compound	space group	case	theory	hole mass (harmonic mean over directions) [m_e]	energy relative to the unstrained cell [meV/atom]	mean in-plane stress, positive in tension [GPa]
Sn2SSe3	P-3m1	-1% isotropic strain within the (0001) plane	r2SCAN+D3(BJ)	0.536	2.307	-1.441